First-principles data

1. Cs2K2Na4TeSe3 in Pm: HSE06 atomic volume 33.4 Å^3/atom
2. orthorhombic Bi1 Fr1 Na2 in No. 59: PBEsol atomic volume 40.7 Å^3/atom
3. monoclinic In2 Se7 Te1 Zn5 in No. 8: PET-OMAD-S+D3(BJ) (machine-learned potential) speed of sound (shear waves, polycrystal) 2.014 km/s, Debye temperature from elastic constants 232.5 K
4. tetragonal Fe5 Si3 in No. 140: PBEsol near-Fermi-level density of states (DOS, window half-width ≈ 0.4 eV) 0.881 states/eV per atom, spin polarisation of the electronic states near the Fermi level -34.53 %, maximum local spin moment 1.868 μ_B; vs experiment: Fe5 Si3 (D8_8 (Mn5Si3 type), P63/mcm): ordered moment 1.55 μB (for Fe, 0 K, 6g site)
5. tetragonal In3 Pd1 Sc4 in No. 123, (110) facet, t_film = 11.6 Å: PBEsol specific surface energy 1.19 J m⁻²
6. monoclinic Ca2 O8 Sn1 Ti2 in No. 12: rigid-ion Morse (force field) (remark: without LO-TO splitting) maximum zone-center phonon frequency (no LO-TO splitting) 790 cm^-1
7. rhombohedral potassium metaniobate in No. 148, (11-20) facet, t_film = 10.9 Å: MACE-MPA-0 (machine-learned potential) specific surface energy 0.32 J m⁻²
8. orthorhombic Au2 Ca1 Cu1 In3 Y2 in No. 38, (110) facet, t_film = 3.6 Å: r2SCAN+SOC WF 3.18 eV
9. FeCo3Pd2 in P3m1: PET-OMat-S (machine-learned potential) (remark: without LO-TO splitting) maximum zone-center phonon frequency (no LO-TO splitting) 285 cm^-1
10. tetragonal Br2 Cl4 Cs2 Te1 in No. 139: PET-OMAD-S (machine-learned potential) c44 6.70 GPa, polycrystalline Poisson's ratio ν (Hill average) 0.258, longitudinal sound speed in the polycrystalline material 2.139 km/s, speed of sound (shear waves, polycrystal) 1.221 km/s, Debye temperature from elastic constants 125.9 K
11. monoclinic Ag2 Cr2 S6 Si1 in No. 12, (010) facet, t_film = 10.2 Å: r2SCAN+rVV10 (remark: not the ground state) electron affinity 4.55 eV
12. rhombohedral Al3 Cu1 Ni1 in No. 160: r2SCAN near-Fermi-level density of states (DOS, window half-width ≈ 0.4 eV) 0.351 states/eV per atom